Computed values

ordered V$_{2}$Ge$_{0.5}$Si$_{0.5}$N (space group P$\bar{6}$m2, #187), (11$\bar{2}$0) face, 5.9 Å thin film by HSE12s -> calculated band gap 0.0 eV